Crystal & Space group & Case & Method & Remark & E$_{form}$ [eV/atom] \\
\hline
Y$_{2}$MgTe$_{4}$ & #187 & - & MS2 & doubtful: it includes the strain energy of another functional's geometry & -1.06 \\
Al$_{2}$YLuO$_{6}$ & #51 & 33% unlike-species pairs, Pmma ordering & DFT (PBEsol) & - & -3.37 \\